Computed values

| compound | space group | functional | density of states within about 0.2 eV of the Fermi level [states/eV per atom] |
|---|---|---|---|
| TaWS2Se2 | P3m1 | r2SCAN+rVV10 | 0.408 |